First-principles data

| formula | system | theory | remark | result |
|---|---|---|---|---|
| hydrogen-passivated silicon (111) surface outside the reaction site | reaction AsH3(g) → AsH2* + H* (dissociative adsorption) at two neighbouring top atoms (bare Si and bare Si), 1.15 nm² slab cell | HSE06-D3(BJ)//r²SCAN+rVV10 | not checked against measurements | adsorption energy prior to reaction, negative for binding -0.95 eV; reaction energy ΔE, separated reactants → product -2.89 eV |
| α-cristobalite SiO2(101) with 4.9 F per nm² | etch step (*O)SiF3 + CHF3(g) → *OCHF2 + SiF4(g) (CHF3 breaking the last Si-O back bond; once the site has reacted with 2 HF), 1.63 nm² cell | rev-vdW-DF2//r²SCAN+rVV10 | not checked against measurements | pre-reaction adsorption energy (negative = favorable) -0.16 eV; overall reaction energy (isolated reactants to isolated products) -0.07 eV; reaction energy from separated reactants to adsorbed products -0.22 eV; desorption energy of the gas-phase product 0.15 eV |
| otherwise H-covered Si0.5Ge0.5(001)-2×1, strained to the lattice of Si (−2.0%) | reaction Si2H6(g) → SiH3* + SiH3* (dissociative adsorption; SiH3 goes to the Si atom and SiH3 to the Ge atom) at the two atoms of one dimer (bare Si and bare Ge), 2.36 nm² cell | HSE06-D3(BJ)//r²SCAN+rVV10 with a ωB97M-V cluster correction | not checked against measurements; one random arrangement of the alloy | adsorption energy prior to reaction, negative for binding -0.68 eV; reaction energy ΔE, separated reactants → product -2.50 eV |